Calculated properties

| Compound | Space group | Theory | Enthalpy of formation [eV/atom] |
|---|---|---|---|
| K2V2Al2O7 | Cm | PBE+U | -2.56 |
| CuHfNS | R-3m | r2SCAN meta-GGA | -1.33 |